First-principles data

| formula | space group | method | result |
|---|---|---|---|
| LaMg$_2$TaO$_6$ | Pc | DFT (r2SCAN) | density 6.50 g/cm³; cohesive energy 6.44 eV/atom |
| KIrS$_2$ | P-3m1 | DFT (r2SCAN) | density 6.03 g/cm³; energy above competing phases 9 meV/atom; cohesive energy 4.34 eV/atom |